Formula	Symmetry	Theory	ΔE$_f$ [eV atom⁻¹]
Ag$_6$Ca$_3$Ge$_2$Sr	No. 160	PET-MAD-S 1.6 (machine-learned potential)	-0.3
BaN$_3$Tc	No. 63	DFT-r2SCAN	-0.5
AlAs$_4$BGa$_2$	No. 160	DFT-PBEsol	-0.1
C$_2$MoSiTa$_2$	No. 107	DFT-PBEsol	-0.2